When Ge substituting for Sn in In2SnS in I-42d (1 in 8) is calculated with r2SCAN+D3(BJ)+SOC, the computed occupied-unoccupied gap is 0.000 eV.